First-principles data

UBa$_2$Na$_2$O$_2$S$_4$ (space group P-1, no. 2) by r2SCAN -> calculated band gap E$_g$ 1.43 eV
Ag$_2$Sr (space group Imma, no. 74) by r2SCAN -> dimensionless electron–phonon coupling (EPC) strength λ 0.19, proportion of the total e-ph coupling strength λ carried by the three lowest-lying branches 31 %, superconducting transition temperature 0.00 K, anisotropic superconducting transition temperature 0.00 K, electronic heat capacity coefficient renormalised by electron-phonon coupling 2.9 mJ/(K² mol of formula units), N(E$_F$) for both spins 0.34 per eV per atom